compound  space group  system  functional  remark  result
ferroelectric LiTaO<sub>3</sub>  #161  Mo interstitial  DFT (r2SCAN)  the spin is unsure; a lower state may be missing  unpaired electrons (charge 0) 0.0
C15 LaOs<sub>2</sub>  -  r2SCAN-relaxed structure  hybrid DFT (HSE06)  -  product ρλ of resistivity and mean free path (constant mean free path) 11.7 ×10⁻¹⁶ Ω m²
molybdenum nitride (Mo<sub>2</sub>N)  #141  randomly distributed substitutional Si on Mo sites, c = 3.1/100 per lattice site, or 5% relative to Mo sites only  DFT (PBEsol)  the perfect host distorts too; even the perfect host changes shape in PBEsol, so it may not keep this structure  density 9.39 g/cm³; volume change from the perfect crystal with as many sites (uncertain by 0.5 points or more) -1.0 %
H-transfer step from adsorbed CH<sub>3</sub>CNHCH to the Ru(10-15) surface, CH<sub>3</sub>CNHCH* → CH<sub>3</sub>CNHC* + H*  -  -  harmonic transition-state theory on r2SCAN+rVV10//rev-vdW-DF2  the same calculation in rev-vdW-DF2 missed its lab check on barriers  log10 of the forward rate constant in s⁻¹ (200 °C) 9.7; log10 of the forward rate constant in s⁻¹ (300 °C) 10.3; log10 of the forward rate constant in s⁻¹ (400 °C) 10.7; log10 of the backward rate constant in s⁻¹ (300 °C, per site at unit coverages) 2.2